crystal; space group; system; method; remark; result; experiment
monoclinic Lu2V2O7; #12; -; DFT-HSE06; -; theoretical Eg (direct) 1.39 eV; -
trigonal Ba3ZrTi2O9; #164; -; DFT-r2SCAN; -; net spin moment 0.00 Bohr magnetons per atom; -
Cd11Pt(CN2)12; C2/m; (33-1) surface; DFT-r2SCAN; -; surface formation energy 0.36 J/m²; -
orthorhombic Sr3AlAs3; #64; -; DFT-r2SCAN; -; "mass per unit volume 4.24 g cm⁻³; E_hull (compound itself excluded from the hull) -42 meV/atom; cohesive energy 3.79 eV atom⁻¹"; Sr3AlAs3 (orthorhombic): density 4.29 g/cm³ (200 K, from X-ray cell)
trigonal InSiTe3; #162; C_{i}; the study of a defect (r²SCAN+rVV10, against HSE06's band edges); -; "energy of formation of the defect with the Fermi energy at the gap centre, in the growth limit that favours it 3.92 eV; midgap interstitial formation energy E_form relative to the elemental phase 3.70 eV"; -
Al2TeS5; P1; -; r²SCAN+rVV10; -; formation energy per atom -0.70 eV atom⁻¹; -
Mo3Se4; R-3; (21-31) surface; r²SCAN+rVV10; -; surface formation energy 0.61 J/m²; -
rhombohedral Mg8Sc15SbO32; #166; -; r²SCAN0; -; "mass per unit volume 3.72 g cm⁻³; E_hull (compound itself excluded from the hull) 92 meV/atom"; -
tetragonal MgCdTe2; #115; Li_{Cd}; the study of a defect (r²SCAN+rVV10, against HSE06's band edges, with one trapped carrier's self-interaction removed); -; energy of formation of the defect with the Fermi energy at the gap centre, in the growth limit that favours it 0.21 eV; -
tetragonal LaNi2P2(102) slab; #139; no spin; DFT-r2SCAN; -; surface formation energy 1.02 J/m²; -
orthorhombic Ca8SnN2; #71; -; optB86b-vdW; -; net spin moment 0.00 Bohr magnetons per atom; -
orthorhombic BiGaO3(010) slab; #54; -; r²SCAN+rVV10; -; surface formation energy 0.80 J/m²; -
orthorhombic Pr2CoN3; #71; V_{N}^0; r²SCAN+rVV10; 4f moments left out; total magnetic moment difference (cell with one vacancy minus perfect cell) 0.10 μB; -
orthorhombic Mg4TeSe3; #31; ion: Sb3+, site: Mg3; r²SCAN with spin-orbit coupling, ΔSCF; -; Stokes shift of Sb(III) luminescence 0.92 eV; -
tetragonal MnBe2Si; #119; -; DFT-r2SCAN; -; formation energy per atom -0.24 eV atom⁻¹; -
Sb2SiTe4; R-3m; interstitial Au; a hydrogen-like model (on r²SCAN+rVV10's band mass); a hydrogen-like estimate; "donor transition level below the conduction band minimum 0.00 eV; depth of the deepest CTL from the closest band edge 0.00 eV"; -